When the (100) surface of CsHO (space group Pnma) (6.6 Å film) is calculated with HSE06 hybrid DFT, the slab thickness between the outermost nuclei is 6.397 Å and the separation of the closest pair of atoms is 0.959 Å.
When a (100) surface slab of LaCoNiP₂ (ca. 8 Å thick) is calculated with r2SCAN meta-GGA, the D(E) averaged from about 0.2 eV below to about 0.2 eV above E_F is 0.495 states/eV per atom, the spin polarization near the Fermi level is 9.47 % and the largest single-site spin moment (m_max) is 0.998 μB.